Computed values

Si(100)-(2×1), with one NH2 and one H on each dimer, and every NH2 on the same side of the row, recoil ejection of Si(NH2) from the surface, kick along the outward normal to the group Si(NH2) as a whole, which has 3 Si-Si bonds to the surface and whose Si lies 2.25 Å below the highest atom, 1.18 nm² cell at 0 K, one trajectory after a recoil of 8.5 eV | r2SCAN molecular dynamics | vertical displacement of Si(NH$_2$) at 8.71 fs 0.520 Å | vertical displacement of Si(NH$_2$) at 17.71 fs 1.00 Å | vertical displacement of Si(NH$_2$) at 29.71 fs 1.52 Å | vertical displacement of Si(NH$_2$) at 44.71 fs 2.03 Å | vertical displacement of Si(NH$_2$) at 62.31 fs 2.54 Å | vertical displacement of Si(NH$_2$) at 82.21 fs 3.03 Å